Computed values

* Al₈SbAs₇ (space group #216), Sn at the Al position, an ordered alloy, on the 16e site with 4 As neighbours at a mean 2.48 Å, in the growth that favours it most, with chemical potentials relative to the elements of -0.04 eV for Sn and -0.54 eV for Al: r²SCAN with HSE06 band edges (remark: not checked against measurements) charge-state +1 formation energy (EF at the VB maximum) -0.14 eV, charge-state -1 formation energy (EF at the VB maximum) 3.38 eV, defect formation energy E^f for a mid-gap Fermi level 0.68 eV
* interstitial O near the interface of SiO2 on the polar faces of GaN, 0.1 Å into the GaN from interface 1, the Ga face, (0001), of GaN against SiO2, bonded to 2 Si at charge 0, bonded to 2 Ga at charge -2: HSE06 (remark: one site in one model) total spin magnetization in charge state -1 1 μ_B, closest-neighbor bond length of the O atom, to Ga, charge state -1 1.928 Å, q_IAO(O), charge state -1 -0.50 e, largest Hirshfeld atomic magnetic moment, on O, in charge state -1 0.68 μ_B
* adsorbate-free Ge(100) reconstructed p(2×2) with buckled dimers, reaction SiCl3* → SiCl2* + Cl* (further dissociation; following Si2Cl6 → SiCl3* + SiCl3*; the grafted Si is bonded to one Ge of the surface; SiCl3 = trichlorosilyl), 1.28 nm² cell: transition-state theory on rev-vdW-DF2//r²SCAN+rVV10 (remark: not checked against measurements; the saddle may be that of another motion) common logarithm of the reaction rate constant over the barrier (s⁻¹) at T = 100 °C -0.3, common logarithm of the reaction rate constant over the barrier (s⁻¹) at T = 200 °C 2.6, common logarithm of the reaction rate constant over the barrier (s⁻¹) at T = 300 °C 4.5, common logarithm of the reaction rate constant over the barrier (s⁻¹) at T = 400 °C 5.8
* magnesium substituted for silicon at the coincidence interface between silicon-terminated CoSi₂(111) and tantalum-terminated WC-structured TaN(0001), one solute atom per 0.86 nm², matched at 7:12 surface cells, rotated by 10.9°, TaN strained by -2.2% and -2.2%: r2SCAN (remark: not checked against measurements; an idealized interface, with no sites tried inside the TaN) segregation energy at the most stable site, relative to a substitutional site in bulk CoSi₂ (negative = favorable segregation) -0.81 eV
* MoCp2Cl2 adsorbed on Mo(110) precovered with 14.3 Al per nm², 1.75 nm² cell: r²SCAN+rVV10//rev-vdW-DF2 (remark: the same calculation in rev-vdW-DF2 missed its lab check on clean surfaces) adsorption energy ΔE_ads (exothermic negative) -1.72 eV
* amorphous indium zinc oxide with an atomic In:Zn ratio of 5:1, O atom (neighbours In at 2.08 Å (which has 5 O), Zn at 2.11 Å (4 O), In at 2.20 Å (5 O), In at 2.36 Å (6 O); 2.85 Å from the defect) at an O vacancy (charge 0; the missing O was bonded to 2 In and 1 Zn; nearest metals Zn at 1.7 Å, In at 2.1 Å, In at 2.5 Å, Zn at 2.7 Å and In at 3.0 Å): HSE06 ΔSCF on r²SCAN geometries (remark: not checked against measurements; a learned potential made the glass; it may ionize in a larger cell) ΔEB(O 1s) with respect to the pristine-film O average 0.25 eV
* metal-ferroelectric-metal stack of (111)-oriented Pca2_1 ZrO₂ and Pd(111) electrodes at zero bias, 6 cation planes thick, fcc Pd strained to fit the film, abrupt single-domain model, polarization counted from cubic fluorite: PBEsol with a finer k-mesh on r²SCAN+rVV10 geometries (remark: the same calculation in r2SCAN+rVV10 missed its lab check; includes any change in the interface's bonding) ΔφBn on switching P from pointing toward the electrode to pointing away from it 0.14 eV
* extra O atom at an interstitial site near the amorphous HfO₂/amorphous InGaZn₄O₇ interface, 0.5 Å into the amorphous InGaZn4O7 from interface 1, bonded to 1 Ga + 1 In + 2 Zn at charge 0, bonded to 1 Ga + 1 In + 2 Zn at charge -2: HSE06 (remark: one site in one model; includes a wider rearrangement of the stack; the defect moves or rebonds away from this site; this method missed its lab check) effective correlation energy U_eff at charge state -1 -0.56 eV
* amorphous gallium zinc oxide with an atomic Ga:Zn ratio of 5:1, Ga atom (bonded to 4 O; 3.16 Å from the defect) at an O vacancy holding one H (charge +1; as H on metal; the missing O was bonded to 2 Ga and 1 Zn; nearest metals Ga at 1.6 Å, Zn at 2.3 Å, Ga at 2.8 Å, Ga at 2.8 Å and Ga at 3.2 Å): LAK on r²SCAN geometries (remark: such values missed their lab check; a learned potential made the glass) nuclear quadrupole coupling constant C_Q of ⁷¹Ga -11.4 MHz
* gas-phase abstraction Ir(cod)Cp + H → Ir(cyclo[CH2CH2CHCHCH2CHCHCH])Cp + H2, cod: 1,5-cyclooctadiene: transition-state theory with Eckart tunneling on r²SCAN-D4//ωB97X-D3(BJ) (remark: not checked against measurements) log10 of the bimolecular rate constant in cm³/(molecule·s) at 100 °C (high-pressure limit) -9.2, log10 of the bimolecular rate constant in cm³/(molecule·s) at 200 °C (high-pressure limit) -9.4, log10 of the bimolecular rate constant in cm³/(molecule·s) at 300 °C (high-pressure limit) -9.6, log10 of the bimolecular rate constant in cm³/(molecule·s) at 400 °C (high-pressure limit) -9.6
* pristine (-111) facet of m-HfO₂, N atom (bonded to 2 C and Zr, and to Hf of the surface; one of 2 alike) of intact adsorbed Zr(NMe2)4, coverage 0.76 per nm²: PBEsol ΔSCF on r²SCAN+rVV10 geometries (remark: its lab check passed, but had no case like this) N 1s core ionization energy (relative to the vacuum level of the surface with no adsorbate, calibrated using one experimental peak) 402.99 eV
* amorphous InGaZnO₄ generated with a cooling rate of 3 K/ps, O atom (bonded to 1 In, 1 Ga and 1 Zn; 2.60 Å from the defect) at an O vacancy holding one H (charge +1; as H on metal; the missing O was bonded to 1 In, 1 Ga and 1 Zn; nearest metals Zn at 1.8 Å, In at 2.0 Å, Ga at 2.5 Å, Ga at 3.3 Å and In at 3.7 Å): r2SCAN (remark: not checked against measurements; a learned potential made the glass; without the cell's charged background, about 0.2 eV higher per unit of positive charge; with the core hole its sign may differ) initial-state chemical shift of the O 1s binding energy from its mean in the defect-free film -0.19 eV, defect-induced initial-state shift in the O 1s binding energy of the same atom -0.01 eV
* α-Al₂O₃ (space group #167), H at an interstitial site adjacent to Mg at the Al position, net spin 0 μB at charge 0 and 1 μB at charge -1, in a metastable form at charge 0: DD-r²SCAN (remark: one charge is never the lowest (negative U); such values missed their lab check) E_opt (vertical), electron photoionization to the conduction band from charge -1 7.33 eV, vertical optical emission energy, defect to valence band, charge -1 before capture 2.82 eV
* clean cubic TaN(100) in a distorted geometry, C atom (bonded to 3 H and Al, and to Ta of the surface) of intact adsorbed AlMe2Cl, coverage 0.65 per nm²: r²SCAN ΔSCF on r²SCAN+rVV10 geometries (remark: not checked against measurements; the thin slab distorts; the surface is metastable, as it has a lower form; the slab is probably too thin, so it may be 0.4 eV off) ΔBE(C 1s) vs. C bonded to 3 H and Al in AlMe2Cl(g) (adsorbate-free surface work function added) -1.98 eV, initial-state part of the C 1s shift (relative to C bonded to 3 H and Al in gaseous AlMe2Cl, after adding the adsorbate-free surface's work function) 0.31 eV, final-state (screening) part of the C 1s shift (relative to C bonded to 3 H and Al in gaseous AlMe2Cl, after adding the adsorbate-free surface's work function) -2.29 eV
* diamond (C), O at a substitutional site adjacent to Al at a substitutional site, charge 0, spin 1/2, about Cs symmetry, nucleus: C with 4 C at 1.50 to 1.55 Å, 1.5 Å from the atom with the most spin: DD-PBE0 on HSE06 geometries ¹³C Fermi contact term a -22.4 MHz, ¹³C anisotropic hyperfine parameter b (A∥ = a + 2b) -0.85 MHz, integrated spin magnetization in the atom's Voronoi volume -0.006 electrons
* cubic Y2O3 (space group Ia-3), Al on Y's site next to interstitial O, charge +2, on the Y site with 6 O at 2.25 to 2.33 Å, atom: Y with 6 O at 2.19 to 2.69 Å, 3.6 Å from the defect: r2SCAN net Bader charge on Y in the ground state 2.20 e, change in Y Bader charge relative to the perfect crystal 0.00 e